Calculated properties

Q: What does MACE-MPA-0 (machine-learned potential) give for CoPd [P3m1]?
A: The V/N is 13 Å^3/atom.

Q: What does PW91 give for Pt₂NiCuAl₅ [No. 156] (under 3 GPa pressure)?
A: The N(E) within ~0.2 eV of EF is 0.484 states/eV per atom.